- Mo1 Se4 Ti1 [C2/m]: rev-vdW-DF2 average DOS within approximately ±0.2 eV of the Fermi level 0.628 states/eV per atom
- Cu2 Hg1 S3 Se1 Si1 [Cm]: HSE06 computed energy band gap 1.5 eV
- Ge1 In2 Te1 [I-42d]: r²SCAN enthalpy of formation -0.2 eV/atom
- Ba2 Cr1 Nb1 O6 [Fm-3m], uniaxially strained by +1.6% along [111], zero transverse strain: PBEsol+DMFT (remark: not the ground state) highest long-lived on-site d-electron moment in the paramagnetic (PM) phase 2.895 μB, maximum equal-time d-shell moment 3.052 μB
- Ga1 In1 Mg1 O4 [R3m], under biaxial strain of +1.6% in the (0001) plane: r²SCAN (remark: doubtful) mh* (harmonic average over directions) 2.624 mₑ
- N3 Ti1 V1 Zr1 [P3m1]: PET-OMat-S (machine-learned potential) (remark: without LO-TO splitting) highest phonon wavenumber at q = 0 (without LO–TO splitting) 564 cm⁻¹
- wakefieldite (yttrium vanadate): r²SCAN lattice parameter along the a axis 7.130 Å, unit-cell parameter c 6.296 Å, ρ 4.230 g/cm3, mean nearest-neighbour (NN) spacing 1.809 Å; vs experimental value: a = 7.144 Å (tetragonal), density 4.22 g/cm³ (298 K)
- Mo1 Se4 Sn1 [Cm], under 2 GPa: r2SCAN+rVV10 reflectance (589 nm) 44.52 %, n at 589 nm 2.813, 589 nm extinction coefficient 2.396, n at 193 nm 1.382, 193 nm extinction coefficient 2.562
- W2NbS5Te [P3m1]: GFN1-xTB (tight binding) C33 122.4 GPa, C44 6.91 GPa, νH 0.313
- Hf1 N4 Ti1 V2 [Pmm2], under uniaxial strain of +1.6% in the [001] direction: GFN1-xTB (tight binding) mean atomic volume 9 Å3/atom
- Sr2GeO4 [Fddd], +1.6% uniaxial strain along [100]: rigid-ion Morse (force field) ΔE vs. the undeformed cell 1.181 meV/atom, applied uniaxial stress (σ > 0 for tension) 1.424 GPa
- Al3 Ga1 P2 Sb2 [Cm], under biaxial strain of +3% in the (001) plane: HSE06 computed smallest direct gap 0.721 eV, ΔE vs. the undeformed cell 17.25 meV/atom, average in-plane stress (tensile positive) 3.636 GPa